First-principles data

With RPBE//r2SCAN+rVV10, we obtain for the removal of one surface atom as SiI(g) on Si(110), H-capped at every top Si atom, with I in place of 0.8 H per nm² (1.25 nm² slab cell) (remark: not checked against measurements; an upper bound) an E$_{rem}$, lowest value among the sites found, any ligands sourced from the surface of 4.42 eV.
Calculations on the removal of one surface atom as AlCl3(g) on AlN(0001), with NH2 on three in four of the top Al atoms and NH3 on the rest, after adsorbing 6.0 HCl per nm² (1.00 nm² cell) with HSE06//r2SCAN+rVV10 (remark: not checked against measurements; an upper bound; the polar slab has an unscreened field) yield an E$_{rem}$, lowest value among the sites found, any ligands sourced from the surface of 5.79 eV.
With rev-vdW-DF2//r2SCAN+rVV10, we obtain for the removal of one surface atom as RhBr2(g) on initially bare Rh(111), after adsorbing 16.1 Br per nm² (0.75 nm² cell) (remark: not checked against measurements; a rebuilt layer, which a real surface needn't reach; an upper bound; r2SCAN+rVV10's magnetism here may be an artefact) an E$_{rem}$, lowest value among the sites found, any ligands sourced from the surface of 3.35 eV.
With RPBE//r2SCAN+rVV10, we obtain for the removal of one surface atom as SiF3(g) on 4H-SiC(000-1), with one H on each top C atom, after adsorbing 6.1 HF per nm² (0.98 nm² cell) (remark: not checked against measurements; a rebuilt layer, which a real surface needn't reach; an upper bound; on the hexagonally stacked one of this polytype's two terraces) an E$_{rem}$, lowest value among the sites found, any ligands sourced from the surface of 2.92 eV.